RPBE run on Mn diffusion along the Ru(0001)/Ti-terminated TiN(111) coincidence interface, 16:13 surface unit cells, twist angle 13.9°, in-plane strain in TiN of 0.3% and 0.3% (remark: the same calculation in r2SCAN missed its lab check; an idealized interface) finished: diffusion barrier of the Mn_RuV_Ru pair along [2-1-10] = 2.26 eV, diffusion barrier of the Mn_RuV_Ru pair along [01-10] = 2.26 eV, Mn interstitial(cy) migration barrier along [2-1-10] = 1.39 eV, Mn interstitial(cy) migration barrier along [01-10] = 1.39 eV